Compound, Symmetry, Functional, Remark, Mean distance from the Si site to its first shell of neighbours [Å]
NaLiSi2, C2/c, DFT (PBE), -, 2.155
Si₄Ge₃, #12, DFT (PBE), -, 2.914
Si₃C₅, #8, rev-vdW-DF2, -, 1.915
ZrSi₃O₈, #8, DFT (PBE), doubtful: the result may have an error that comes from the set-up or the analysis, 1.808
Si₄N₄SO, #8, DFT (PBE), -, 1.732
Si₉C, #8, DFT (PBEsol), -, 2.287
SiPS₃, #7, r²SCAN+rVV10, -, 2.468
BaSi2O5, C2/m, DFT (PBEsol), -, 1.900